Computed values

Compound	Symmetry	Case	Functional	Remark	Surface energy [J m-2]
Ag₂ZnSiTe₄	I4̄, No. 82	(102) slab	r2SCAN	-	0.34
Zr₃GeO	Cmcm, No. 63	(131) slab	r2SCAN	-	1.68
HfTe₄Cl₆	P1̄, No. 2	(101) slab	r2SCAN+rVV10	-	0.21
intermetallic Na₄Sn₂Bi₅	P2/m, No. 10	(110) slab	r2SCAN+rVV10	perhaps lowered by a distortion	0.30
InAlSb2	P-4m2	(113) surface	r2SCAN	-	0.62
cobalt antimonide (CoSb₃)	Im3̄, No. 204	(310) slab, treated as non-magnetic	r2SCAN+rVV10	may be polar	1.20
Tb2PtAl6Si4	R-3m	(0001) surface	r2SCAN	-	0.97
intermetallic Li₂HgBi	F4̄3m, No. 216	(111) slab	r2SCAN+rVV10	perhaps lowered by a distortion	0.13